{"compound": "CsRbS4Sn2Sr", "space_group": "Cm", "method": "r2SCANh", "remark": "doubtful: it includes the strain energy of another functional's geometry", "energy of mixing from Cs2SrSn2S4 and Rb2SrSn2S4 in the C2/m structure [meV/atom]": 2.122}